DFT results

HSE06 ΔSCF on r²SCAN geometries run on HfSiO4 [#141], fluorine-boron pair (F(O)–B(Si)), charge 0, atom: Hf with 7 O at 2.09 to 2.30 Å and 1 F at 2.21 Å, 2.2 Å from the defect (remark: such values missed their lab check, which had only other elements; the frozen core may make Hf's shifts 10 to 20% too large) finished: core-level Hf 4f binding-energy shift (relative to the perfect crystal) = 0.23 eV